{"compound": "In6Se5S", "system": "isolated sheet", "method": "DFT-r2SCAN", "EA [eV]": 4.3}
{"compound": "Ba4HfZr3O12", "space_group": "#229", "system": "+1% biaxial strain in the (001) plane", "method": "DFT (LDA)", "ρ [g/cc]": 6.820, "⟨d_NN⟩ [Å]": 2.250, "shortest center-to-vertex distance in the O coordination polyhedron [Å]": 2.055, "maximum distance from O to its first-shell neighbors [Å]": 2.109, "relative change in the (001) interplanar spacing [%]": -0.484}